formula; symmetry; case; functional; remark; E − E(P3m1 ordering) [meV per atom]
MoSSe; P-3m1; -; PBE+D3(BJ); -; 1.418
W2SSe3; P-6m2; P-6m2 order with 15% unlike pairs; WC; doubtful: it includes the strain energy of another functional's geometry; 2.375